DFT results

Compound	Case	Theory	Remark	Result
the reaction HCHO* → HCO* + H* on Mo(110) precovered with 4.5 N(CH3)2 per nm²	1.12 nm² cell	harmonic transition-state theory on RPBE//rev-vdW-DF2	the layer rearranges into a higher form than its reference, and a lower one may exist; any barrier to entering the layer is left out	log₁₀ of the reaction probability per gas-surface collision at 300 °C, without blocking by the layer -2.2
H abstraction step Rh(N,N′-dimethylacetamidinate)(CO)2* → Rh(CH3NC(CH3)NCH2)(CO)2* + H* on rhodium(111) at an B precoverage of 23.5 nm⁻²	1.57 nm² cell, Me-amd: N,N'-dimethylacetamidinate	harmonic transition-state theory on RPBE//rev-vdW-DF2	the layer has a lower arrangement that the search missed; the surface itself rearranges; the search may have missed a lower arrangement of the layer	log10 of the reaction probability per incident gas molecule at 300 °C -16.4
HCOOH(ads) → HCOO(ads) + H(ads) on Ir(111) at a PF3 precoverage of 2.9 nm⁻²	1.03 nm² cell	harmonic transition-state theory on optB88-vdW//rev-vdW-DF2	the same calculation in rev-vdW-DF2 missed its lab check on clean surfaces' barriers; any barrier to entering the layer is left out	log₁₀ of the reaction probability per gas-surface collision at 300 °C, without blocking by the layer -0.1
*N2H4 → *NH2NH + *H on Ru(0001) predosed with fluorine to 11.8 atoms nm⁻²	1.02 nm² cell	harmonic transition-state theory on RPBE//rev-vdW-DF2	the barrier may be too high, as the path starts above the reactants' lowest state; any barrier to entering the layer is left out	log₁₀ of the reaction probability per gas-surface collision at 300 °C, without blocking by the layer -9.2